{"formula": "Ba2Mg17", "sg": "#166", "xc": "r²SCAN", "highest lattice vibrational frequency [1/cm]": 299, "first moment of the normalized phonon density of states [1/cm]": 163, "first-moment Debye temperature [K]": 312, "widest gap in the phonon density of states [1/cm]": 14, "ZPE [meV atom⁻¹]": 30.2, "constant-volume specific heat capacity at 298 K [J/(g K)]": 0.651}
{"formula": "cubic NiP2", "sg": "Pa-3", "xc": "r²SCAN", "vib. free energy (50 K) [meV atom⁻¹]": 58, "vib. free energy (100 K) [meV atom⁻¹]": 57, "vib. free energy (200 K) [meV atom⁻¹]": 50, "vib. free energy (298 K) [meV atom⁻¹]": 34, "vib. free energy (600 K) [meV atom⁻¹]": -51, "vib. free energy (1000 K) [meV atom⁻¹]": -222}
{"formula": "Bi2Sn4Se7", "sg": "C2/m", "case": "electrons", "xc": "HSE06 + spin-orbit coupling", "(PF/τ)_max (300 K, abs(S) ≥ 100 μV/K) [×10¹⁰ W/(m K² s)]": 20}
{"formula": "RbAuS", "sg": "Cmcm", "xc": "r2SCAN+rVV10", "rms displacement of Rb along the a axis at 298 K [Å]": 0.174, "square root of the b-axis mean-square displacement of Rb at 298 K [Å]": 0.151, "u_rms,∥c(Rb, 298 K) [Å]": 0.178, "rms displacement of Au along the a axis at 298 K [Å]": 0.159, "square root of the b-axis mean-square displacement of Au at 298 K [Å]": 0.141, "u_rms,∥c(Au, 298 K) [Å]": 0.150}